According to r2SCAN molecular dynamics, the recoil ejection of SiH from the surface of Si(111), with one H on each top Si atom, then modified (added H: 1.7 per nm²) (single trajectory, recoil energy 9.896 eV, whole SiH group kicked along the outward surface normal, 3 Si–Si bonds to the surface, group's Si atom 1.50 Å below the topmost atom, 1.15 nm² cell, 0 K) has a force on SiH at 6.73 fs (positive back toward the surface) of 3.06 eV/Å, a force on SiH at 13.92 fs (positive back toward the surface) of 4.93 eV/Å, a force on SiH at 22.43 fs (positive back toward the surface) of 4.93 eV/Å, a force on SiH at 33.52 fs (positive back toward the surface) of 3.76 eV/Å, a force on SiH at 47.79 fs (positive back toward the surface) of 1.49 eV/Å and a force on SiH at 70.28 fs (positive back toward the surface) of 0.37 eV/Å.

At the r2SCAN molecular dynamics level, the recoil ejection of SiH from the surface of H-covered Si₀.₅Ge₀.₅(100)(2×1) (two H per dimer, one on each atom) (kick 25° from the outward normal at a random open azimuth to the group SiH as a whole, which has 3 Si-Ge bonds to the surface and whose Si lies 1.47 Å below the highest atom, 1.22 nm² cell at 0 K, one trajectory after a recoil of 8.095 eV) shows a force on SiH at 138.88 fs (positive back toward the surface) of -0.18 eV/Å and a force on SiH at 178.57 fs (positive back toward the surface) of 0.35 eV/Å.